Compound  Space group  System  Theory  Remark  Result
BaMgO2  Cmcm  Li on Mg's site  r²SCAN with HSE06 band edges  further charges may be stable  trap level E_t − E_v (-1/0) 1.09 eV; trap depth E_c − E_t (-1/0) 3.59 eV
SrCuSeF  P4/nmm, no. 129  (102)-oriented surface, top layer CuF, then SrSe  r2SCAN  -  perpendicular relaxation of the outermost fluorine atoms away from the slab's central plane 0.03 Å; perpendicular relaxation of the outermost copper atoms away from the slab's central plane -0.56 Å